When BaAu2GeSe4 (space group I222) is calculated with r2SCAN+rVV10, the me* is 0.47 m₀.
When olivine MgCoSiO₄ is calculated with r2SCAN+U, the me* is 9.40 m₀.
We ran r2SCAN on ZnTa2O6 (space group P321) and found that its me* is 2.00 m₀.
When triclinic Cu₅Sc₅O₁₃ (space group P1, no. 1) is calculated with r2SCAN, the me* is 4.70 m₀.
When monoclinic Ca₄PI₅ (space group C2/m, no. 12) is calculated with r2SCAN+rVV10, the me* is 0.63 m₀.
When triclinic C₁₀H₂₂PPt (space group P-1, no. 2) is calculated with r2SCAN+rVV10, the me* is 6.80 m₀.
We ran r2SCAN+rVV10 on CsPbInCl6 (space group P312) and found that its me* is 1.30 m₀.
We ran r2SCAN on rhombohedral La₆RhO₁₂ (space group R-3, no. 148) and found that its me* is 7.30 m₀.
When monoclinic AlPSe₃ (space group C2/m, no. 12) is calculated with r2SCAN+rVV10, the me* is 0.32 m₀.
When monoclinic C₁₃H₁₇BCl₂N₂ (space group Cc, no. 9) is calculated with r2SCAN+rVV10, the me* is 6.90 m₀.
When monoclinic C₈H₆Br₂Cu₂N₄ (space group P2₁/c, no. 14) is calculated with r2SCAN+rVV10, the me* is 4.60 m₀.
We ran r2SCAN+rVV10 on rhombohedral KNaCa₂Cl₆ (space group R3, no. 146) and found that its me* is 0.47 m₀.